Formula; Case; Functional; Remark; ¹¹⁵In NMR quadrupolar coupling parameter C_Q [MHz]; Quadrupolar asymmetry parameter ηQ
a-InZnO (In:Zn = 1:2); "In atom (with a share of the trapped electrons; neighbours O at 2.14, 2.22, 2.24 and 2.46 Å; nearest metal Zn at 2.69 Å; 2.37 Å from the defect) at an O vacancy (charge 0; the missing O was bonded to 1 In and 3 Zn; nearest metals Zn at 1.7 Å, In at 2.4 Å, Zn at 2.4 Å, Zn at 2.7 Å and Zn at 3.0 Å)"; HSE06 on r2SCAN geometries; "such values missed their lab check, which had only other elements; a learned potential made the glass"; -347; 0.29